{"compound": "Cd6InSb", "space_group": "I4/mmm, #139", "method": "HSE", "remark": "doubtful", "D(E) averaged from about 0.2 eV below to about 0.2 eV above EF [states/eV per atom]": 0.346}